DFT results

rhombohedral Ta7V6 (R-3m); r²SCAN; interband ε2 (3 eV): 21; interband ε2 (5 eV): 12
tetragonal V2MnNiIr2Al2 (P-4m2); r²SCAN; interband ε2 (0.5 eV): 74; interband ε2 (0.75 eV): 45; interband ε2 (1 eV): 29; interband ε2 (1.25 eV): 20; interband ε2 (1.5 eV): 21; interband ε2 (2 eV): 19